Simulation summary

| Compound | Symmetry | Method | Result |
|---|---|---|---|
| CsNa2Te2 | P21/m | r2SCAN+rVV10 | average Bader charge of Cs 0.74 e; average Bader charge of Na 0.82 e; average Bader charge of Te -1.19 e |
| Y$_{2}$PdIn$_{8}$ | P4/mmm | r2SCAN | average Bader charge of Y 1.47 e; average Bader charge of Pd -0.87 e; average Bader charge of In -0.26 e |
| BaSrInSn | Amm2 | r2SCAN | average Bader charge of Ba 1.18 e; average Bader charge of Sr 1.35 e; average Bader charge of In -1.04 e; average Bader charge of Sn -1.49 e |
| NiAuZn$_{6}$ | P4/mmm | r2SCAN | average Bader charge of Ni -0.29 e; average Bader charge of Au -0.87 e; average Bader charge of Zn 0.19 e |
| Fe$_{10}$ZnAl$_{5}$ | I422 | r2SCAN | average Bader charge of Fe -0.60 e; average Bader charge of Zn -0.97 e; average Bader charge of Al 1.39 e |
| Sc$_{3}$GaS | Pnma | r2SCAN | average Bader charge of Sc 1.33 e; average Bader charge of Ga -2.19 e; average Bader charge of S -1.79 e |
| C4H5O4NS | P-1 | r2SCAN+rVV10 | average Bader charge of C 0.48 e; average Bader charge of H 0.19 e; average Bader charge of O -1.29 e; average Bader charge of N -1.51 e; average Bader charge of S 3.84 e |
| SnSb$_{2}$F$_{8}$ | C2/m | r2SCAN+rVV10 | average Bader charge of Sn 1.70 e; average Bader charge of Sb 2.26 e; average Bader charge of F -0.78 e |
| Ca$_{3}$Pb$_{5}$Br$_{16}$ | Cm | r2SCAN+rVV10 | average Bader charge of Ca 1.56 e; average Bader charge of Pb 1.20 e; average Bader charge of Br -0.67 e |
| MgGa$_{2}$SiN$_{4}$ | I$\bar{4}$2m | r2SCAN | average Bader charge of Mg 1.70 e; average Bader charge of Ga 1.63 e; average Bader charge of Si 3.16 e; average Bader charge of N -2.03 e |
| CaAu$_{2}$SnSe$_{4}$ | I222 | r2SCAN+rVV10 | average Bader charge of Ca 1.54 e; average Bader charge of Au -0.05 e; average Bader charge of Sn 1.23 e; average Bader charge of Se -0.67 e |
| La$_{2}$Y$_{2}$In$_{3}$ | Cmmm | r2SCAN | average Bader charge of La 0.60 e; average Bader charge of Y 1.38 e; average Bader charge of In -1.32 e |
| Ba2Zn3Al | Fmmm | r2SCAN | average Bader charge of Ba 1.18 e; average Bader charge of Zn -0.76 e; average Bader charge of Al -0.07 e |
| Ca$_{2}$FeCoB$_{2}$ | P$\bar{4}$m2 | r2SCAN+rVV10 | average Bader charge of Fe 0.02 e; average Bader charge of Co -0.23 e; average Bader charge of B -0.88 e |
| YFeCoB$_{2}$ | I$\bar{4}$m2 | r2SCAN | average Bader charge of Y 1.77 e; average Bader charge of Fe -0.10 e; average Bader charge of Co -0.28 e; average Bader charge of B -0.70 e |
| Sr$_{2}$(PO$_{4}$)I | P2$_{1}$/c | r2SCAN | average Bader charge of Sr 1.66 e; average Bader charge of P 3.86 e; average Bader charge of O -1.59 e; average Bader charge of I -0.80 e |
| Ba$_{2}$CaPd$_{4}$Sn$_{3}$ | P$\bar{4}$m2 | r2SCAN | average Bader charge of Ba 1.26 e; average Bader charge of Ca 1.31 e; average Bader charge of Pd -0.93 e; average Bader charge of Sn -0.05 e |
| LiGe | I41/a | r2SCAN | average Bader charge of Li 0.87 e; average Bader charge of Ge -0.87 e |
| Cs2CaZn2S4 | C2/m | r2SCAN+rVV10 | average Bader charge of Cs 0.80 e; average Bader charge of Ca 1.51 e; average Bader charge of Zn 0.89 e; average Bader charge of S -1.22 e |
| La$_{2}$Pt$_{4}$ZnSi$_{3}$ | P$\bar{4}$m2 | r2SCAN | average Bader charge of La 1.65 e; average Bader charge of Pt -1.42 e; average Bader charge of Zn 0.39 e; average Bader charge of Si 0.66 e |
| Rb$_{4}$Ac$_{3}$ScS$_{8}$ | R$\bar{3}$m | r2SCAN+rVV10 | average Bader charge of Rb 0.80 e; average Bader charge of Sc 1.92 e; average Bader charge of Ac 2.05 e; average Bader charge of S -1.41 e |
| C$_{16}$H$_{12}$N$_{6}$O$_{2}$ | P2$_{1}$/c | r2SCAN+rVV10 | average Bader charge of C 0.42 e; average Bader charge of H 0.09 e; average Bader charge of O -0.80 e; average Bader charge of N -1.04 e |
| Co$_{4}$RhIr$_{3}$ | C2/m | r2SCAN | average Bader charge of Co 0.31 e; average Bader charge of Rh 0.02 e; average Bader charge of Ir -0.41 e |
| Rb$_{3}$NaAu$_{2}$Sb$_{2}$ | Pm | r2SCAN+rVV10 | average Bader charge of Rb 0.73 e; average Bader charge of Na 0.82 e; average Bader charge of Au -0.70 e; average Bader charge of Sb -0.81 e |
| Nb3V3B4 | Amm2 | r2SCAN | average Bader charge of Nb 1.00 e; average Bader charge of V 0.79 e; average Bader charge of B -1.35 e |
| LaNi$_{2}$SbAs | P4/nmm | r2SCAN | average Bader charge of La 1.56 e; average Bader charge of Ni -0.25 e; average Bader charge of Sb -0.49 e; average Bader charge of As -0.56 e |
| Ba$_{2}$Ag$_{3}$Ge | Pmm2 | r2SCAN | average Bader charge of Ba 1.28 e; average Bader charge of Ag -0.58 e; average Bader charge of Ge -0.83 e |
| Hf$_{2}$Rh$_{2}$BiSb | Pm | r2SCAN | average Bader charge of Hf 1.69 e; average Bader charge of Rh -1.39 e; average Bader charge of Bi -0.30 e; average Bader charge of Sb -0.30 e |
| Ti3Si | Cmcm | r2SCAN | average Bader charge of Ti 0.67 e; average Bader charge of Si -2.01 e |
| PdRuBr$_{6}$ | C2/m | r2SCAN+rVV10 | average Bader charge of Pd 0.51 e; average Bader charge of Ru 1.05 e; average Bader charge of Br -0.26 e |
| Hf$_{2}$Ti$_{2}$N$_{3}$ | C2/m | r2SCAN | average Bader charge of Hf 1.71 e; average Bader charge of Ti 1.24 e; average Bader charge of N -1.97 e |
| TlAgMoO5 | C2/c | r2SCAN | average Bader charge of Tl 1.67 e; average Bader charge of Ag 0.76 e; average Bader charge of Mo 2.71 e; average Bader charge of O -1.03 e |